First-principles data

According to r²SCAN+rVV10, the ligand transfer F* + HI → I* + HF, which hands I to a top Sc atom (originally bonded to 5 F) on ScF3(100) at its fivefold site (1.62 nm² cell) has a length of the I–Sc bond formed in the reaction, in the product geometry of 3.05 Å.